HSE predicts that InGaAl2Sb2As2 (space group Cm) (+3.6% uniaxial strain along [010]) has a longest Sb–X distance (X = first-shell neighbor) of 2.808 angstrom and an average transverse strain of -0.882 %.
r²SCAN gives Ga5Al3Sb4As4 (space group Amm2, #38) (-3% uniaxial strain along [100]) a longest Sb–X distance (X = first-shell neighbor) of 2.635 angstrom and an average transverse strain of 0.673 %.
HSE predicts that Al8P5Sb3 (space group Pm, #6) (+1.5% biaxial strain in the (010) plane) has a longest Sb–X distance (X = first-shell neighbor) of 2.694 angstrom and a lattice strain Δd/d0 of the (010) planes of -0.867 %.
GGA-PBEsol predicts that Al4N2PSb (space group Pm, #6) (+1% uniaxial strain along [001]) has a longest Sb–X distance (X = first-shell neighbor) of 2.642 angstrom and an average transverse strain of -0.291 %.
r²SCAN gives BaSbAs (space group Amm2, #38) (at 1.5 GPa) a longest Sb–X distance (X = first-shell neighbor) of 3.647 angstrom and a volume change of -3.515 %.
r²SCAN predicts that In4GaSb5 (indium gallium antimonide) (space group Imm2, #44) (-1.2% biaxial strain in the (001) plane) has a longest Sb–X distance (X = first-shell neighbor) of 2.832 angstrom and a lattice strain Δd/d0 of the (001) planes of 1.192 %.